First-principles data

Compound	Symmetry	Case	Theory	Remark	Result	experimental value
hexagonal Au$_2$Sb$_3$ (gold antimonide)	P6$_3$/mmc, #194	at the lattice parameters of Au$_2$Bi$_3$	HISS	-	density of states within about 0.2 eV of the Fermi level 0.446 states/eV per atom	-
tetragonal HfZrIr$_2$Co$_2$Tl$_2$	P$\bar{4}$m2, #115	-	r2SCAN	-	density of states within about 0.2 eV of the Fermi level 0.363 states/eV per atom; spin polarisation near the Fermi level 53.58 %; shear modulus (Hill average) 59.63 GPa; Young's modulus (Hill average) 160.1 GPa; elastic constant C11 266.9 GPa; elastic constant C12 94.28 GPa	-
Ba3Zn2Sn4	C2/m	-	r2SCAN	-	density of states within about 0.2 eV of the Fermi level 0.255 states/eV per atom	-
monoclinic MnReB$_8$ (manganese rhenium boride)	P2/m, #10	at the lattice parameters of MnFeB$_8$	SCAN+rVV10	-	density of states within about 0.2 eV of the Fermi level 0.170 states/eV per atom; spin polarisation near the Fermi level -21.19 %; largest spin moment on one atom 0.620 μB	-
Heusler Co$_2$MnGa	-	-	PBEsol	-	density of states within about 0.2 eV of the Fermi level 0.560 states/eV per atom; mean Fermi velocity 1.913 10⁵ m/s; spin polarisation near the Fermi level 73.10 %; largest spin moment on one atom 2.627 μB	ordered moment = 3 μB (L21, for Mn)
tetragonal Ti-Bi compound Ti$_7$Bi	I4/mmm, #139	-3% biaxial strain parallel to (110)	PBEsol	-	density of states within about 0.2 eV of the Fermi level 1.383 states/eV per atom; energy relative to the unstrained cell 25.86 meV/atom; mean in-plane stress, positive in tension -8.038 GPa	-
hexagonal Mo-Co compound MoCo$_3$	P$\bar{6}$m2, #187	-	HSE06	doubtful: it relaxed to a cell whose proportions differ from the given one's by over 8%	density of states within about 0.2 eV of the Fermi level 0.493 states/eV per atom; spin polarisation near the Fermi level -13.99 %; largest spin moment on one atom 2.257 μB	-
monoclinic Rh-Sn compound Rh$_7$Sn$_3$	C2/m, #12	pressurized to 6 GPa	TASK	-	density of states within about 0.2 eV of the Fermi level 0.557 states/eV per atom	-
Ti4AlC2O	P-6m2	on the lattice of Ti4GaC2O	PBEsol	-	density of states within about 0.2 eV of the Fermi level 0.370 states/eV per atom; shear modulus (Hill average) 142.8 GPa; Young's modulus (Hill average) 343.2 GPa; elastic constant C11 392.7 GPa; elastic constant C12 88.86 GPa; elastic constant C13 97.74 GPa	-
tetragonal CrVNbN$_3$ (chromium vanadium niobium nitride)	I4mm, #107	at the lattice parameters of CrTiNbN$_3$	LDA	-	density of states within about 0.2 eV of the Fermi level 0.659 states/eV per atom; spin polarisation near the Fermi level -10.64 %; largest spin moment on one atom 1.730 μB; magnetocrystalline anisotropy (positive for an easy axis) 0.017 meV/atom; magnetocrystalline anisotropy per volume (positive for an easy axis) 0.285 MJ/m³; orbital moment of the most magnetic element -0.035 μB	-
tetragonal Ta-Mo compound Ta$_4$Mo$_3$	I4/mmm, #139	ε_[100] = -1%, uniaxial	PBEsol	-	density of states within about 0.2 eV of the Fermi level 0.788 states/eV per atom; energy relative to the unstrained cell 1.241 meV/atom; uniaxial stress, positive in tension -2.554 GPa	-
Y3RhAgPdGa3	P-6	+1.5% uniaxial strain along [11-20], other dimensions held	r2SCAN	-	density of states within about 0.2 eV of the Fermi level 0.762 states/eV per atom; energy relative to the unstrained cell 1.883 meV/atom; uniaxial stress, positive in tension 1.897 GPa	-
tetragonal Ag-Pt-Au compound AgPtAu$_6$	I4/mmm, #139	(110) in-plane biaxial strain of +2.25%, no out-of-plane cell relaxation	PBEsol	doubtful	density of states within about 0.2 eV of the Fermi level 0.318 states/eV per atom; energy relative to the unstrained cell 17.94 meV/atom	-
orthorhombic Pt-Ag-Cu-Al compound PtAgCuAl	Pmmm, #47	-	SCAN	-	density of states within about 0.2 eV of the Fermi level 0.346 states/eV per atom; mean Fermi velocity 7.559 10⁵ m/s	-
orthorhombic Zr$_3$AlN (zirconium aluminum nitride)	Cmcm, #63	+1.6% biaxial strain parallel to (010)	TM	-	density of states within about 0.2 eV of the Fermi level 0.558 states/eV per atom	-
hexagonal Ta$_2$GaC (tantalum gallium carbide)	P6$_3$/mmc, #194	pressurized to 15 GPa	LDA	-	density of states within about 0.2 eV of the Fermi level 0.351 states/eV per atom	-
orthorhombic Ba-Ca-Al compound BaCa$_2$Al	Cmcm, #63	at the lattice parameters of BaCa$_2$Sn	HSE06	-	density of states within about 0.2 eV of the Fermi level 0.832 states/eV per atom; shear modulus (Hill average) 8.73 GPa; Young's modulus (Hill average) 22.75 GPa; Poisson's ratio (Hill average) 0.303; longitudinal speed of sound in a polycrystal 3.520 km/s; transverse speed of sound in a polycrystal 1.870 km/s	-
hexagonal VMnGaC (vanadium manganese gallium carbide)	P$\bar{6}$m2, #187	-	PBEsol	-	density of states within about 0.2 eV of the Fermi level 0.776 states/eV per atom; spin polarisation near the Fermi level 11.79 %; largest spin moment on one atom 1.161 μB	-
monoclinic Y$_2$Mn$_2$Ga$_2$B (yttrium manganese gallium boride)	C2/m, #12	+1% biaxial strain parallel to (100)	HISS	doubtful: it relaxed to a cell whose proportions differ from the given one's by over 8%	density of states within about 0.2 eV of the Fermi level 0.253 states/eV per atom; energy relative to the unstrained cell 1.892 meV/atom; mean in-plane stress, positive in tension 1.826 GPa	-
W2Ru7Pt	P3m1	-	PBEsol+SOC	-	density of states within about 0.2 eV of the Fermi level 0.863 states/eV per atom	-
trigonal Ir-Ni compound Ir$_7$Ni$_2$	P$\bar{3}$1m, #162	-	HISS	-	density of states within about 0.2 eV of the Fermi level 0.711 states/eV per atom	-
trigonal K$_2$TiN$_2$ (potassium titanium nitride)	P$\bar{3}$m1, #164	+2.4% biaxial strain parallel to (0001)	PBEsol	-	density of states within about 0.2 eV of the Fermi level 0.471 states/eV per atom; energy relative to the unstrained cell 11.09 meV/atom; mean in-plane stress, positive in tension 3.978 GPa	-
orthorhombic Ir-Ni compound Ir$_5$Ni$_3$	Cmmm, #65	-	MN15-L	-	density of states within about 0.2 eV of the Fermi level 1.538 states/eV per atom	-
rhombohedral Nb-Mo-Cu compound Nb$_3$Mo$_2$Cu$_2$	R3m, #160	-	AM05	doubtful: the average over energy may be far from the value at the Fermi level itself, and can even change the other way	density of states within about 0.2 eV of the Fermi level 1.135 states/eV per atom	-
V2PdCu	P4/mmm	-	HSE06	-	density of states within about 0.2 eV of the Fermi level 0.597 states/eV per atom; mean Fermi velocity 4.281 10⁵ m/s; shear modulus (Hill average) 73.02 GPa; Young's modulus (Hill average) 195.1 GPa; elastic constant C11 250.2 GPa; elastic constant C12 219.9 GPa	-
rhombohedral InGa$_3$BBi$_5$	R3m, #160	-	r2SCAN	-	density of states within about 0.2 eV of the Fermi level 0.123 states/eV per atom	-
HfV2C2	R-3m	-3% uniaxial strain along [11-20]	MVS	-	density of states within about 0.2 eV of the Fermi level 0.334 states/eV per atom	-
orthorhombic CrFeH (chromium iron hydride)	Pmma, #51	-0.75% biaxial strain parallel to (100)	LAK	-	density of states within about 0.2 eV of the Fermi level 0.702 states/eV per atom	-
Cr3Ir	Pm-3n	at 10 GPa	r2SCAN	-	density of states within about 0.2 eV of the Fermi level 1.368 states/eV per atom	-
monoclinic Fe-Pd-Ni compound Fe$_2$Pd$_2$Ni$_5$	C2/m, #12	+3% biaxial strain parallel to (010)	r2SCAN	-	density of states within about 0.2 eV of the Fermi level 0.700 states/eV per atom; spin polarisation near the Fermi level -61.40 %; largest spin moment on one atom 3.257 μB; energy relative to the unstrained cell 11.16 meV/atom; mean in-plane stress, positive in tension 4.590 GPa	-
NbMo5Ir2	P-4m2	-	MS2	-	density of states within about 0.2 eV of the Fermi level 1.113 states/eV per atom	-
Rh3Pd	Imm2	on the lattice of Co3Pd	PBEsol	-	density of states within about 0.2 eV of the Fermi level 1.433 states/eV per atom; mean Fermi velocity 3.268 10⁵ m/s	-